First-principles data

crystal  case  theory  remark  stable charge with the Fermi level at the VBM of Si [e]  stable charge with the Fermi level at the CBM of Si [e]
interstitial Si near the interface of Si4O5N2 on Si(001)  1.6 Å into the Si from interface 1, bonded to 5 Si at charge +2, bonded to 4 Si at charge -1  HSE06 hybrid DFT  one site in one model; shallow levels aren't counted; the defect moves or rebonds away from this site; its depth differs with its charge  2  0.00
Si vacancy near the SiO2/Si(001) interface (model 3)  2.1 Å into the Si from interface 1, at a site bonded to 4 Si  HISS  one site in one model; shallow levels aren't counted; the defect moves or rebonds away from this site; includes a wider rearrangement of the stack; its rebonding leaves an atom further out short of a bond  1  -1